Calculated properties

| Formula | System | Method | Remark | Smallest bonded O–Hf distance [Å] | Largest bond length d(O–Hf) [Å] | O(surface)-Ge(adsorbate) bond distance [Å] |
|---|---|---|---|---|---|---|
| clean ($\bar{1}$11)-oriented monoclinic HfO$_{2}$ surface | surface O atom (bonded to 2 Hf, and to Ge of the adsorbate; 0.1 Å above the adsorbate-free surface's top heavy atom) beside reacted GeCl4 (split into Cl3Ge (on Hf and O) and Cl (on Hf)), adsorbed at a surface density of 0.76 × 10¹⁴ per cm² | r²SCAN+rVV10 | other products may be lower | 2.18 | 2.26 | 1.72 |